DFT results

| Formula | Space group | System | Method | Workfunction [eV] | experiment |
|---|---|---|---|---|---|
| (111) Cr3Si-type triniobium aluminide surface | - | - | GGA-PBEsol | 3.91 | - |
| (10-1) BCTi2 surface | C2/m, monoclinic | - | r²SCAN | 3.77 | - |
| (01-11) As2HgSn2 surface | P-3m1, trigonal | - | r²SCAN+rVV10 | 4.49 | - |
| (001) Ga3Mn2 surface | I4/mmm, tetragonal | - | r²SCAN | 4.76 | - |
| (20-1) CoMnSi2 surface | P21, monoclinic | - | r²SCAN | 4.47 | - |
| (10-11) InSbSn3 surface | R-3m, rhombohedral | - | r²SCAN+rVV10 | 4.48 | - |
| WCoB | Pnma | (112) surface, no spin | r²SCAN | 4.89 | - |
| (100) InNi2Pd4 surface | Cmmm, orthorhombic | - | GGA-PBEsol | 4.87 | - |
| Mn2CoAl | P42/mnm | (100) surface | r²SCAN | 4.32 | - |
| (311) Fe3Zn surface | Fm-3m, cubic | - | r²SCAN | 3.97 | - |
| (001) Fe4LiN4 surface | P21/m, monoclinic | - | r²SCAN | 2.09 | - |
| (1-11) AgSbSe surface | P-1, triclinic | - | r²SCAN+rVV10 | 4.82 | - |
| (3-2-12) N7NiTi6 surface | R-3, rhombohedral | - | r²SCAN | 3.92 | - |
| (311) ordered Ba0.25Sr0.75AgBi surface | C2/m, monoclinic | - | r²SCAN+rVV10 | 3.55 | - |
| (311) rocksalt tin monoselenide surface | - | - | r²SCAN+rVV10 | 4.03 | SnSe (Pnma): work function = 3.9 eV |
| (001) FeRuY surface | Imma, orthorhombic | - | r²SCAN | 3.32 | - |
| (10-11) AlNZr2 surface | P63/mmc, hexagonal | - | r²SCAN | 3.86 | - |
| (10-10) AsFe3 surface | P63/mmc, hexagonal | - | r²SCAN | 4.53 | - |
| (112) B4HfMn2 surface | Immm, orthorhombic | - | r²SCAN | 4.36 | - |
| (111) In3Na surface | Pm-3m, cubic | - | r²SCAN | 3.50 | - |
| Hf2Ni9Sn | P-3m1 | (10-10) surface, no spin | GGA-PBEsol | 4.55 | - |
| (100) L10 RhV surface | - | - | r²SCAN | 4.06 | - |
| HoRuB2 | Pnma | (101) surface | r²SCAN | 2.54 | - |
| (0001) Ni4Sb3Te2 surface | P63/mmc, hexagonal | spin polarization neglected | r²SCAN | 4.69 | - |
| (151) Ni9Sn surface | Cmmm, orthorhombic | - | r²SCAN | 4.78 | - |
| (104) Fe3MnV4 surface | P4/mmm, tetragonal | - | r²SCAN | 4.62 | - |
| (105) AlIr2Mn2 surface | I4/mmm, tetragonal | - | r²SCAN | 4.64 | - |
| (105) O2TeZr2 surface | I4/mmm, tetragonal | - | r²SCAN | 3.48 | - |
| (010) InSn2V9 surface | Cmcm, orthorhombic | - | r²SCAN | 4.70 | - |
| (110) HTi2V3 surface | I-4m2, tetragonal | - | r²SCAN | 4.00 | - |
| (100) CoTiW2 surface | Fm-3m, cubic | - | GGA-PBEsol | 4.27 | - |
| (112) CoMn surface | Imma, orthorhombic | - | r²SCAN | 4.31 | - |